First-principles data

crystal & symmetry & functional & result \\
\hline
Co5Ge3 & Cmcm & DFT-r2SCAN & largest local spin moment inside an integration sphere 1.44 Bohr magnetons; stabilization energy of the best altermagnetic state over the best competing magnetic state -70 meV per magnetic atom \\
Sc6BiAs2S3 & C2/m & DFT-r2SCAN & plasma energy ħω_p 3.38 eV; Fermi velocity vF (rms) 4.75 ×10⁵ m/s; ρ·λ 21.5 ×10⁻¹⁶ Ω m²; minimum plasma frequency 2.73 eV; largest principal plasma frequency 3.99 eV; ρλ along the most favorable axis 16.5 ×10⁻¹⁶ Ω m² \\
BiCd2HfO6 & R3 & DFT-r2SCAN & Hf 5d PDOS per atom integrated over occupied states 1.7; centroid of the occupied Hf 5d PDOS (EF = 0) -4.25 eV; O 2p PDOS per atom integrated over occupied states 5.1; centroid of the occupied O 2p PDOS (EF = 0) -3.25 eV \\
Au5Bi4 & I4/mmm & DFT-r2SCAN & hyperbolic bandwidth 0.00 eV; average interband dielectric loss factor ε″ over the 800–2500 nm band 51 \\
KSrReH9 & Pnma & DFT-HSE06 & calculated band gap with SOC 0.00 eV \\
CrAu5 & Cm & DFT-r2SCAN & plasma energy ħω_p 5.21 eV; Fermi velocity vF (rms) 7.50 ×10⁵ m/s; ρ·λ 14.4 ×10⁻¹⁶ Ω m²; minimum plasma frequency 4.94 eV; largest principal plasma frequency 5.41 eV; ρλ along the most favorable axis 13.4 ×10⁻¹⁶ Ω m² \\
BaSr3Pt & Cmc21 & r2SCAN+rVV10 & mean Bader effective charge QB of Ba 0.64 e; mean Bader effective charge QB of Sr 0.65 e; mean Bader effective charge QB of Pt -2.59 e \\
C5H5N6NaO & P21/c & r2SCAN+rVV10 shifted to the HSE06 gap & long-wavelength limit of the optical refractive index n∞ 1.76; ε∞ 3.09; n(589 nm) 1.80; birefringence in the long-wavelength limit 0.455; double refraction for 589 nm light 0.514; Abbe value 22 \\
Li2FeP2O7 & P21 & r2SCAN+U & cell volume per atom 12 Å³ per atom \\
Rb6(PF6)F6 & R-3 & DFT-r2SCAN & magnetization 0.026 T \\
Mg4Ag15Ga & P4/mmm & DFT-r2SCAN & plasma energy ħω_p 7.62 eV; Fermi velocity vF (rms) 11.7 ×10⁵ m/s; ρ·λ 10.3 ×10⁻¹⁶ Ω m²; minimum plasma frequency 7.48 eV; largest principal plasma frequency 7.68 eV; ρλ along the most favorable axis 10.1 ×10⁻¹⁶ Ω m² \\
CaPaV2O8 & I-4m2 & DFT-HSE06 & calculated minimum direct energy gap 1.54 eV \\
Ba2TmMoO6 & I4/mmm & r2SCAN+U & net magnetisation without the 4f contribution 0.00 μB per formula unit \\
Ag2SbBr6 & Pnnm & r2SCAN+rVV10 & D(EF) 0.80 per eV per atom \\
K2ZrAs2 & Ibam & DFT-HSE06 & calculated minimum direct energy gap 1.26 eV; calculated band gap with SOC 1.22 eV \\
FrRbAg2Te2 & P-3m1 & r2SCAN+rVV10 & calculated minimum direct energy gap 0.85 eV; calculated band gap with SOC 0.69 eV; calculated minimum direct band gap with spin-orbit coupling 0.69 eV \\
ScMn6Sn4Ge2 & Amm2 & DFT-r2SCAN & Sn 5p PDOS per atom integrated over occupied states 3.1; centroid of the occupied Sn 5p PDOS (EF = 0) -3.32 eV; Ge 4s PDOS per atom integrated over occupied states 1.6; centroid of the occupied Ge 4s PDOS (EF = 0) -8.87 eV; Ge 4p PDOS per atom integrated over occupied states 3.0; centroid of the occupied Ge 4p PDOS (EF = 0) -3.51 eV \\
D022 VPt3 & I4/mmm & DFT-r2SCAN & volume-normalized absorption cross section of a small nanosphere in water (400–700 nm) 8.7 μm²/μm³; volume-normalized absorption cross section of a small nanosphere in water (700–1350 nm) 3.4 μm²/μm³ \\
SnP2N4 & Cmm2 & DFT-r2SCAN & modulus of rigidity (G) 70.4 GPa; E 163 GPa; negative ratio of transverse to axial strain 0.16; volumetric mass density 4.11 g/cm³; bulk modulus (K) 79.4 GPa; A^U 0.25 \\
Li3ScBr6 & C2 & r2SCAN+rVV10 shifted to the HSE06 gap & n (λ = 589 nm, E nearly ⊥ ab) 1.92; principal refractive index at 589 nm (3° from a) 1.93; n (E ∥ b, λ = 589 nm) 1.94 \\
HfZrMoPd & P4mm & DFT-r2SCAN & volume-normalized absorption cross section of a small nanosphere in water (400–700 nm) 12 μm²/μm³; volume-normalized absorption cross section of a small nanosphere in water (700–1350 nm) 4.8 μm²/μm³ \\
ZrPd3Au3 & P63/m & DFT-r2SCAN & unscreened Drude ħω_p 2.78 eV; smallest eigenvalue of the unscreened plasma frequency tensor 2.33 eV; −ε1/ε2 at 633 nm 0.10; solar-weighted absorptance of an optically thick sample 40 %; visible transmittance T_vis at a film thickness of 10 nm 21 %; hyperbolic bandwidth 0.00 eV \\
TlZnI3 & P1 & r2SCAN+rVV10 & calculated minimum direct energy gap 3.47 eV; calculated band gap with SOC 2.84 eV \\
CsCrGe2Cl8 & P-3 & r2SCAN+U+rVV10 & magnetization 0.11 T \\
ScInSnF6 & P3m1 & r2SCAN+rVV10 & ΔEf -3.1 eV per atom \\
C15H15N5O2 & P-1 & r2SCAN+rVV10 & E above hull 344 meV per atom; energy of cohesion 4.87 eV per atom; volumetric mass density 1.45 g/cm³ \\
NdCo2In & Pmma & DFT-r2SCAN & NN Co–Co separation 2.45 Å; Nd–Co nearest-neighbor distance 2.78 Å; Co–In nearest-neighbor distance 2.81 Å \\
C18H32CuN2O16 & P-1 & r2SCAN+rVV10 & valence band edge splitting ΔEv between spin channels 0.40 eV; CBM offset between the two spin channels 0.68 eV \\
Ba2ErCu3O7 & Pmmm & DFT-r2SCAN & average Bader volume of Ba 21.7 Å^3; average Bader volume of Er 12.1 Å^3; average Bader volume of Cu 10.3 Å^3; average Bader volume of O 12.0 Å^3 \\
Cs2SrPbBr6 & P4/mmm & r2SCAN with spin–orbit coupling & valence-band spin-splitting energy 0.00 meV; k-linear spin-splitting coefficient of the valence band 0.00 eV Å; spin splitting ΔCB 0.00 meV; CB spin-splitting coefficient α 0.00 eV Å \\
Cu2PuO6 & P-1 & r2SCAN+U+rVV10 & largest local spin moment inside an integration sphere 1.01 Bohr magnetons \\
BaYBr4 & C2/c & r2SCAN+rVV10 & interband ε2 at 0.5 eV 5.8; interband ε2 at 0.75 eV 2.3; interband ε2 at 1 eV 1.2; interband ε2 at 1.25 eV 0.86; interband ε2 at 1.5 eV 0.66; interband ε2 at 2 eV 0.48 \\